Calculated properties

[r2SCAN meta-GGA] amorphous In-Zn oxide (In:Zn = 2:1), In atom (neighbours O at 2.08, 2.10, 2.11, 2.14 and 2.63 Å; H at 1.98 Å; nearest metal In at 3.31 Å; 1.98 Å from the defect) at an O vacancy holding two H (charge +2; as one H on metal and a hydroxyl; the missing O was bonded to 3 In and 1 Zn; nearest metals In at 2.1 Å, In at 2.1 Å, In at 2.6 Å, Zn at 2.9 Å and In at 3.2 Å) (remark: not checked against measurements; a learned potential made the glass; without the cell's charged background, about 0.2 eV higher per unit of positive charge; with the core hole its sign may differ): In 1s binding energy shift without final-state effects, relative to the In average in the defect-free film = -0.06 eV, initial-state chemical shift of the In 1s XPS binding energy from the same atom's defect-free value = 0.51 eV
[r2SCAN meta-GGA] In-Ga-Zn oxide (amorphous, 2:3:1 metal atomic ratio), In atom (with a share of the trapped electrons; neighbours O at 2.12, 2.19, 2.23 and 2.45 Å; nearest metal In at 2.75 Å; 2.91 Å from the defect) at interstitial H (charge -1; as a hydroxyl; nearest metals Ga at 2.5 Å, In at 2.7 Å, Ga at 2.9 Å, In at 2.9 Å and Ga at 3.1 Å) (remark: not checked against measurements; a learned potential made the glass; metals trap two of the electrons, and in HSE06 such forms are almost never as stable as charge +1; without the cell's charged background, about 0.2 eV higher per unit of positive charge; with the core hole its sign may differ): In 1s binding energy shift without final-state effects, relative to the In average in the defect-free film = -0.03 eV, initial-state chemical shift of the In 1s XPS binding energy from the same atom's defect-free value = 0.01 eV
[r2SCAN meta-GGA] amorphous In-Ga-Zn oxide (In:Ga:Zn = 3:1:1), In atom (bonded to 6 O; 3.19 Å from the defect) at interstitial H (charge -1; as a hydroxyl; nearest metals Zn at 2.5 Å, Ga at 2.7 Å, In at 2.7 Å, Zn at 2.7 Å and In at 2.9 Å) (remark: not checked against measurements; a learned potential made the glass; it may ionize in a larger cell; metals trap two of the electrons, and in HSE06 such forms are almost never as stable as charge +1; without the cell's charged background, about 0.2 eV higher per unit of positive charge; with the core hole its sign may differ): In 1s binding energy shift without final-state effects, relative to the In average in the defect-free film = 0.20 eV, initial-state chemical shift of the In 1s XPS binding energy from the same atom's defect-free value = 0.51 eV
[r2SCAN meta-GGA] amorphous In-Zn-O with In:Zn = 5:1, In atom (bonded to 6 O; 2.78 Å from the defect) at interstitial H (charge +1; as a hydroxyl; nearest metals Zn at 2.4 Å, In at 2.6 Å, In at 2.7 Å, In at 2.8 Å and Zn at 2.8 Å) (remark: not checked against measurements; a learned potential made the glass; without the cell's charged background, about 0.2 eV higher per unit of positive charge; with the core hole its sign may differ): In 1s binding energy shift without final-state effects, relative to the In average in the defect-free film = 0.21 eV, initial-state chemical shift of the In 1s XPS binding energy from the same atom's defect-free value = 0.15 eV
[r2SCAN meta-GGA] In-Ga-Zn oxide (amorphous, 4:2:3 metal atomic ratio), In atom (bonded to 4 O; 3.45 Å from the defect) at an O vacancy (charge +2; the missing O was bonded to 2 In, 1 Ga and 1 Zn; nearest metals In at 2.1 Å, Zn at 2.3 Å, Ga at 2.5 Å, In at 2.7 Å and In at 3.4 Å) (remark: not checked against measurements; a learned potential made the glass; without the cell's charged background, about 0.2 eV higher per unit of positive charge; with the core hole its sign may differ): In 1s binding energy shift without final-state effects, relative to the In average in the defect-free film = 0.56 eV, initial-state chemical shift of the In 1s XPS binding energy from the same atom's defect-free value = 0.25 eV
[r2SCAN meta-GGA] amorphous In-Zn-O with In:Zn = 1:5, In atom (bonded to 4 O; 3.19 Å from the defect) at interstitial H (charge -1; as H on metal; nearest metals In at 1.8 Å, Zn at 2.7 Å, In at 2.8 Å, Zn at 2.9 Å and Zn at 2.9 Å) (remark: not checked against measurements; a learned potential made the glass; usually not the lowest form at this charge; includes a lasting rearrangement of the glass; without the cell's charged background, about 0.2 eV higher per unit of positive charge; with the core hole its sign may differ): In 1s binding energy shift without final-state effects, relative to the In average in the defect-free film = 0.51 eV, initial-state chemical shift of the In 1s XPS binding energy from the same atom's defect-free value = 0.01 eV
[r2SCAN meta-GGA] In-Ga-Zn oxide (amorphous, 3:2:1 metal atomic ratio), In atom (bonded to 5 O; to 6 O without the defect; 3.79 Å from the defect) at an O vacancy holding one H (charge -1; as H on metal; the missing O was bonded to 4 In; nearest metals In at 1.9 Å, In at 2.1 Å, In at 2.4 Å, In at 2.9 Å and Ga at 3.5 Å) (remark: not checked against measurements; a learned potential made the glass; it may ionize in a larger cell; metals trap two of the electrons, and in HSE06 such forms are almost never as stable as charge +1; without the cell's charged background, about 0.2 eV higher per unit of positive charge; with the core hole its sign may differ): In 1s binding energy shift without final-state effects, relative to the In average in the defect-free film = -0.15 eV, initial-state chemical shift of the In 1s XPS binding energy from the same atom's defect-free value = 0.05 eV
[r2SCAN meta-GGA] amorphous In-Ga-O with In:Ga = 3:1, In atom (bonded to 5 O; to 6 O without the defect; 3.85 Å from the defect) at an O vacancy (charge +2; the missing O was bonded to 3 In; nearest metals In at 2.2 Å, In at 2.3 Å, In at 2.4 Å, Ga at 3.6 Å and Ga at 3.8 Å) (remark: not checked against measurements; a learned potential made the glass; includes a lasting rearrangement of the glass; without the cell's charged background, about 0.2 eV higher per unit of positive charge; with the core hole its sign may differ): In 1s binding energy shift without final-state effects, relative to the In average in the defect-free film = 0.77 eV, initial-state chemical shift of the In 1s XPS binding energy from the same atom's defect-free value = 0.37 eV
[r2SCAN meta-GGA] amorphous In-Ga-O with In:Ga = 1:1, In atom (bonded to 6 O; to 5 O without the defect; 3.65 Å from the defect) at interstitial H (charge +1; as a hydroxyl; nearest metals Ga at 2.3 Å, Ga at 2.5 Å, In at 2.7 Å, In at 2.8 Å and Ga at 3.3 Å) (remark: not checked against measurements; a learned potential made the glass; includes a lasting rearrangement of the glass; without the cell's charged background, about 0.2 eV higher per unit of positive charge; with the core hole its sign may differ): In 1s binding energy shift without final-state effects, relative to the In average in the defect-free film = 0.23 eV, initial-state chemical shift of the In 1s XPS binding energy from the same atom's defect-free value = 0.27 eV
[r2SCAN meta-GGA] In-Ga-Zn oxide (amorphous, 3:1:2 metal atomic ratio), In atom (with a share of the trapped electrons; neighbours O at 2.16, 2.30, 2.44, 2.47 and 2.56 Å; nearest metal Zn at 2.69 Å; 1.86 Å from the defect) at an O vacancy holding one H (charge -1; as H on metal; the missing O was bonded to 1 In and 2 Zn; nearest metals Zn at 1.8 Å, In at 1.9 Å, Zn at 1.9 Å, In at 3.1 Å and Ga at 3.5 Å) (remark: not checked against measurements; a learned potential made the glass; it may ionize in a larger cell; metals trap two of the electrons, and in HSE06 such forms are almost never as stable as charge +1; without the cell's charged background, about 0.2 eV higher per unit of positive charge; with the core hole its sign may differ): In 1s binding energy shift without final-state effects, relative to the In average in the defect-free film = 0.23 eV, initial-state chemical shift of the In 1s XPS binding energy from the same atom's defect-free value = 0.32 eV
[r2SCAN meta-GGA] In-Ga-Zn oxide (amorphous, 10:1:1 metal atomic ratio), In atom (with a share of the trapped electrons; neighbours O at 2.10, 2.20, 2.24 and 2.26 Å; nearest metal In at 2.75 Å; 2.78 Å from the defect) at an O vacancy holding one H (charge -1; as H on metal; the missing O was bonded to 4 In; nearest metals In at 2.0 Å, In at 2.4 Å, Zn at 2.6 Å, In at 2.8 Å and In at 2.8 Å) (remark: not checked against measurements; a learned potential made the glass; it may ionize in a larger cell; metals trap two of the electrons, and in HSE06 such forms are almost never as stable as charge +1; includes a lasting rearrangement of the glass; without the cell's charged background, about 0.2 eV higher per unit of positive charge; with the core hole its sign may differ): In 1s binding energy shift without final-state effects, relative to the In average in the defect-free film = 0.38 eV, initial-state chemical shift of the In 1s XPS binding energy from the same atom's defect-free value = 0.71 eV
[r2SCAN meta-GGA] amorphous In-Ga-O with In:Ga = 1:5, In atom (with a share of the trapped electrons; neighbours O at 2.10, 2.19, 2.23 and 2.28 Å; nearest metal Ga at 2.62 Å; 4.56 Å from the defect) at interstitial H (charge -1; as a hydroxyl; nearest metals Ga at 2.5 Å, Ga at 2.5 Å, Ga at 2.6 Å, Ga at 2.6 Å and Ga at 3.0 Å) (remark: not checked against measurements; a learned potential made the glass; metals trap two of the electrons, and in HSE06 such forms are almost never as stable as charge +1; without the cell's charged background, about 0.2 eV higher per unit of positive charge; with the core hole its sign may differ): In 1s binding energy shift without final-state effects, relative to the In average in the defect-free film = -0.32 eV, initial-state chemical shift of the In 1s XPS binding energy from the same atom's defect-free value = -0.53 eV